Calculated properties

Within DFT-r2SCAN, YRu6As4 [P-6m2] is found to have a real part of the dielectric function at 633 nm of 5.8 and an imaginary part of the dielectric function at 633 nm of 21. CaAg2SnBr6 [R-3] was studied in r2SCAN+rVV10, where its ΔH_f equals -1.1 eV per atom.